Simulation summary

When YAl2Ge2 [P-3m1] is calculated with r2SCAN meta-GGA, the phonon free energy Fph(50 K) is 35 meV/atom, the phonon free energy Fph(100 K) is 32 meV/atom, the phonon free energy Fph(200 K) is 16 meV/atom, the phonon free energy Fph(298 K) is -11 meV/atom, the phonon free energy Fph(600 K) is -136 meV/atom and the phonon free energy Fph(1000 K) is -361 meV/atom.
When SrAgO2 [C2/m] is calculated with r2SCAN meta-GGA, the phonon free energy Fph(50 K) is 46 meV/atom, the phonon free energy Fph(100 K) is 43 meV/atom, the phonon free energy Fph(200 K) is 28 meV/atom, the phonon free energy Fph(298 K) is 4 meV/atom, the phonon free energy Fph(600 K) is -110 meV/atom and the phonon free energy Fph(1000 K) is -319 meV/atom.
We ran r²SCAN+U on CrReO4 [C2/m] and found that its phonon free energy Fph(50 K) is 78 meV/atom, its phonon free energy Fph(100 K) is 77 meV/atom, its phonon free energy Fph(200 K) is 71 meV/atom, its phonon free energy Fph(298 K) is 59 meV/atom, its phonon free energy Fph(600 K) is -12 meV/atom and its phonon free energy Fph(1000 K) is -161 meV/atom.
When Rb3PbCl5 [Pnma] is calculated with r²SCAN+rVV10, the phonon free energy Fph(50 K) is 18 meV/atom, the phonon free energy Fph(100 K) is 10 meV/atom, the phonon free energy Fph(200 K) is -19 meV/atom, the phonon free energy Fph(298 K) is -61 meV/atom, the phonon free energy Fph(600 K) is -233 meV/atom and the phonon free energy Fph(1000 K) is -521 meV/atom.
We ran r²SCAN+rVV10 on orthorhombic CaBr2 and found that its phonon free energy Fph(50 K) is 21 meV/atom, its phonon free energy Fph(100 K) is 13 meV/atom, its phonon free energy Fph(200 K) is -15 meV/atom, its phonon free energy Fph(298 K) is -55 meV/atom, its phonon free energy Fph(600 K) is -221 meV/atom and its phonon free energy Fph(1000 K) is -502 meV/atom.
We ran r²SCAN+rVV10 on Pb2Bi2Se5 [P-3m1] and found that its phonon free energy Fph(50 K) is 16 meV/atom, its phonon free energy Fph(100 K) is 8 meV/atom, its phonon free energy Fph(200 K) is -24 meV/atom, its phonon free energy Fph(298 K) is -68 meV/atom, its phonon free energy Fph(600 K) is -246 meV/atom and its phonon free energy Fph(1000 K) is -542 meV/atom.
When Ba3LaIrO6 [R-3c] is calculated with r2SCAN meta-GGA, the phonon free energy Fph(50 K) is 46 meV/atom, the phonon free energy Fph(100 K) is 43 meV/atom, the phonon free energy Fph(200 K) is 28 meV/atom, the phonon free energy Fph(298 K) is 4 meV/atom, the phonon free energy Fph(600 K) is -109 meV/atom and the phonon free energy Fph(1000 K) is -317 meV/atom.
We ran r2SCAN meta-GGA on SrAg2SiSeS3 [P1] and found that its phonon free energy Fph(50 K) is 33 meV/atom, its phonon free energy Fph(100 K) is 27 meV/atom, its phonon free energy Fph(200 K) is 3 meV/atom, its phonon free energy Fph(298 K) is -30 meV/atom, its phonon free energy Fph(600 K) is -176 meV/atom and its phonon free energy Fph(1000 K) is -427 meV/atom.
We ran r2SCAN meta-GGA on 4H-BaRuO3 [P63/mmc] and found that its phonon free energy Fph(50 K) is 54 meV/atom, its phonon free energy Fph(100 K) is 52 meV/atom, its phonon free energy Fph(200 K) is 40 meV/atom, its phonon free energy Fph(298 K) is 19 meV/atom, its phonon free energy Fph(600 K) is -83 meV/atom and its phonon free energy Fph(1000 K) is -275 meV/atom.
When Li4OsH6 [R-3c] is calculated with r2SCAN meta-GGA, the phonon free energy Fph(50 K) is 131 meV/atom, the phonon free energy Fph(100 K) is 130 meV/atom, the phonon free energy Fph(200 K) is 124 meV/atom, the phonon free energy Fph(298 K) is 113 meV/atom, the phonon free energy Fph(600 K) is 54 meV/atom and the phonon free energy Fph(1000 K) is -71 meV/atom.
When sphalerite (ZnS) is calculated with r2SCAN meta-GGA, the phonon free energy Fph(50 K) is 39 meV/atom, the phonon free energy Fph(100 K) is 36 meV/atom, the phonon free energy Fph(200 K) is 21 meV/atom, the phonon free energy Fph(298 K) is -5 meV/atom, the phonon free energy Fph(600 K) is -124 meV/atom and the phonon free energy Fph(1000 K) is -342 meV/atom.
We ran r²SCAN+rVV10 on Cs2Ag2TiS4 [P42/mcm] and found that its phonon free energy Fph(50 K) is 29 meV/atom, its phonon free energy Fph(100 K) is 23 meV/atom, its phonon free energy Fph(200 K) is -2 meV/atom, its phonon free energy Fph(298 K) is -37 meV/atom, its phonon free energy Fph(600 K) is -188 meV/atom and its phonon free energy Fph(1000 K) is -446 meV/atom.
When ScCl3 [R-3] is calculated with r²SCAN+rVV10, the phonon free energy Fph(50 K) is 35 meV/atom, the phonon free energy Fph(100 K) is 31 meV/atom, the phonon free energy Fph(200 K) is 13 meV/atom, the phonon free energy Fph(298 K) is -16 meV/atom, the phonon free energy Fph(600 K) is -145 meV/atom and the phonon free energy Fph(1000 K) is -376 meV/atom.
We ran r²SCAN+rVV10 on VTe2 [C2/m] and found that its phonon free energy Fph(50 K) is 23 meV/atom, its phonon free energy Fph(100 K) is 18 meV/atom, its phonon free energy Fph(200 K) is -7 meV/atom, its phonon free energy Fph(298 K) is -43 meV/atom, its phonon free energy Fph(600 K) is -198 meV/atom and its phonon free energy Fph(1000 K) is -463 meV/atom.
We ran r²SCAN+U on Cr(PO4)F [C2/c] and found that its phonon free energy Fph(50 K) is 87 meV/atom, its phonon free energy Fph(100 K) is 86 meV/atom, its phonon free energy Fph(200 K) is 80 meV/atom, its phonon free energy Fph(298 K) is 67 meV/atom, its phonon free energy Fph(600 K) is -4 meV/atom and its phonon free energy Fph(1000 K) is -150 meV/atom.
When Ca2Ti2SnO8 [C2/m] is calculated with r2SCAN meta-GGA, the phonon free energy Fph(50 K) is 68 meV/atom, the phonon free energy Fph(100 K) is 67 meV/atom, the phonon free energy Fph(200 K) is 59 meV/atom, the phonon free energy Fph(298 K) is 44 meV/atom, the phonon free energy Fph(600 K) is -37 meV/atom and the phonon free energy Fph(1000 K) is -201 meV/atom.
When zincblende AlP is calculated with r2SCAN meta-GGA, the phonon free energy Fph(50 K) is 57 meV/atom, the phonon free energy Fph(100 K) is 56 meV/atom, the phonon free energy Fph(200 K) is 47 meV/atom, the phonon free energy Fph(298 K) is 30 meV/atom, the phonon free energy Fph(600 K) is -60 meV/atom and the phonon free energy Fph(1000 K) is -236 meV/atom.
We ran r²SCAN+U on Ca2NiCoSi4O12 [C2] and found that its phonon free energy Fph(50 K) is 86 meV/atom, its phonon free energy Fph(100 K) is 85 meV/atom, its phonon free energy Fph(200 K) is 79 meV/atom, its phonon free energy Fph(298 K) is 66 meV/atom, its phonon free energy Fph(600 K) is -5 meV/atom and its phonon free energy Fph(1000 K) is -152 meV/atom.
We ran r²SCAN+U on CoGa2O4 [Imma] and found that its phonon free energy Fph(50 K) is 69 meV/atom, its phonon free energy Fph(100 K) is 68 meV/atom, its phonon free energy Fph(200 K) is 61 meV/atom, its phonon free energy Fph(298 K) is 47 meV/atom, its phonon free energy Fph(600 K) is -32 meV/atom and its phonon free energy Fph(1000 K) is -192 meV/atom.
We ran r²SCAN+rVV10 on BaTaNbS6 [P3] and found that its phonon free energy Fph(50 K) is 36 meV/atom, its phonon free energy Fph(100 K) is 31 meV/atom, its phonon free energy Fph(200 K) is 11 meV/atom, its phonon free energy Fph(298 K) is -19 meV/atom, its phonon free energy Fph(600 K) is -152 meV/atom and its phonon free energy Fph(1000 K) is -387 meV/atom.
We ran r²SCAN+U on MnTi2SbO8 [Cmmm] and found that its phonon free energy Fph(50 K) is 73 meV/atom, its phonon free energy Fph(100 K) is 72 meV/atom, its phonon free energy Fph(200 K) is 66 meV/atom, its phonon free energy Fph(298 K) is 53 meV/atom, its phonon free energy Fph(600 K) is -23 meV/atom and its phonon free energy Fph(1000 K) is -178 meV/atom.
We ran r2SCAN meta-GGA on calcite LuBO3 [R-3c] and found that its phonon free energy Fph(50 K) is 93 meV/atom, its phonon free energy Fph(100 K) is 92 meV/atom, its phonon free energy Fph(200 K) is 83 meV/atom, its phonon free energy Fph(298 K) is 68 meV/atom, its phonon free energy Fph(600 K) is -9 meV/atom and its phonon free energy Fph(1000 K) is -162 meV/atom.
We ran r2SCAN meta-GGA on YMoB4 [Pbam] and found that its phonon free energy Fph(50 K) is 89 meV/atom, its phonon free energy Fph(100 K) is 88 meV/atom, its phonon free energy Fph(200 K) is 83 meV/atom, its phonon free energy Fph(298 K) is 73 meV/atom, its phonon free energy Fph(600 K) is 10 meV/atom and its phonon free energy Fph(1000 K) is -127 meV/atom.
When Ca2Ga2O5 [Ima2] is calculated with r2SCAN meta-GGA, the phonon free energy Fph(50 K) is 62 meV/atom, the phonon free energy Fph(100 K) is 61 meV/atom, the phonon free energy Fph(200 K) is 52 meV/atom, the phonon free energy Fph(298 K) is 36 meV/atom, the phonon free energy Fph(600 K) is -52 meV/atom and the phonon free energy Fph(1000 K) is -225 meV/atom.
When Ti3O5 [C2/m] is calculated with r²SCAN+U, the phonon free energy Fph(50 K) is 71 meV/atom, the phonon free energy Fph(100 K) is 70 meV/atom, the phonon free energy Fph(200 K) is 63 meV/atom, the phonon free energy Fph(298 K) is 50 meV/atom, the phonon free energy Fph(600 K) is -26 meV/atom and the phonon free energy Fph(1000 K) is -182 meV/atom.
We ran r2SCAN meta-GGA on Nb4V2Si5 [Ibam] and found that its phonon free energy Fph(50 K) is 49 meV/atom, its phonon free energy Fph(100 K) is 47 meV/atom, its phonon free energy Fph(200 K) is 37 meV/atom, its phonon free energy Fph(298 K) is 18 meV/atom, its phonon free energy Fph(600 K) is -82 meV/atom and its phonon free energy Fph(1000 K) is -271 meV/atom.
When Bi2Ta3S6 [P63/mcm] is calculated with r2SCAN meta-GGA, the phonon free energy Fph(50 K) is 40 meV/atom, the phonon free energy Fph(100 K) is 36 meV/atom, the phonon free energy Fph(200 K) is 19 meV/atom, the phonon free energy Fph(298 K) is -8 meV/atom, the phonon free energy Fph(600 K) is -131 meV/atom and the phonon free energy Fph(1000 K) is -353 meV/atom.
When In2AlAs3 [I-4m2] is calculated with r²SCAN+rVV10, the phonon free energy Fph(50 K) is 32 meV/atom, the phonon free energy Fph(100 K) is 27 meV/atom, the phonon free energy Fph(200 K) is 7 meV/atom, the phonon free energy Fph(298 K) is -23 meV/atom, the phonon free energy Fph(600 K) is -160 meV/atom and the phonon free energy Fph(1000 K) is -400 meV/atom.
When Rb4PbO4 [P-1] is calculated with r2SCAN meta-GGA, the phonon free energy Fph(50 K) is 33 meV/atom, the phonon free energy Fph(100 K) is 27 meV/atom, the phonon free energy Fph(200 K) is 3 meV/atom, the phonon free energy Fph(298 K) is -31 meV/atom, the phonon free energy Fph(600 K) is -178 meV/atom and the phonon free energy Fph(1000 K) is -430 meV/atom.
We ran r²SCAN+rVV10 on C4H8Cl2CoO2 [C2/c] and found that its phonon free energy Fph(50 K) is 205 meV/atom, its phonon free energy Fph(100 K) is 204 meV/atom, its phonon free energy Fph(200 K) is 198 meV/atom, its phonon free energy Fph(298 K) is 188 meV/atom, its phonon free energy Fph(600 K) is 136 meV/atom and its phonon free energy Fph(1000 K) is 30 meV/atom.
When MgCoGe [P4/nmm] is calculated with r2SCAN meta-GGA, the phonon free energy Fph(50 K) is 38 meV/atom, the phonon free energy Fph(100 K) is 36 meV/atom, the phonon free energy Fph(200 K) is 23 meV/atom, the phonon free energy Fph(298 K) is -1 meV/atom, the phonon free energy Fph(600 K) is -116 meV/atom and the phonon free energy Fph(1000 K) is -328 meV/atom.
We ran r2SCAN meta-GGA on Ba3ZnIrO6 [C2/c] and found that its phonon free energy Fph(50 K) is 47 meV/atom, its phonon free energy Fph(100 K) is 44 meV/atom, its phonon free energy Fph(200 K) is 29 meV/atom, its phonon free energy Fph(298 K) is 5 meV/atom, its phonon free energy Fph(600 K) is -108 meV/atom and its phonon free energy Fph(1000 K) is -315 meV/atom.